Calculated properties

[r2SCAN+rVV10] α-quartz SiO2(0001) with 9.7 geminal silanols per nm², etch step (*O)SiF3 + SF4(g) → *OSF3 + SiF4(g) (SF4 breaking the last Si-O back bond; once the site has reacted with 1 HF), 1.44 nm² cell: zero-point correction to the adsorption energy before reaction = 0.02 eV, zero-point correction to the reaction energy (from the separated reactants to the separated products) = 0.00 eV